Calculated properties

formula & system & functional & result \\
\hline
Ir$_{2}$Co & (110) thin film, thickness ≈ 9 Å, indexed as {100} in the underlying cubic cell, Fe substituted for the outermost Co & PBEsol+DMFT & highest long-lived on-site d-electron moment in the paramagnetic (PM) phase 2.140 Bohr magnetons; largest instantaneous d-shell moment m$_{inst}$ 2.558 Bohr magnetons \\
ordered chalcopyrite ZnSnP$_{2}$ & substitutional chromium impurity at the tin site, 1-in-8 replacement & r2SCAN meta-GGA & lattice parameter a 5.627 angstrom; cell parameter along the c axis 11.21 angstrom; average of the 4 shortest interatomic distances from the doping site 2.324 angstrom; volume change per atom -1.870 % \\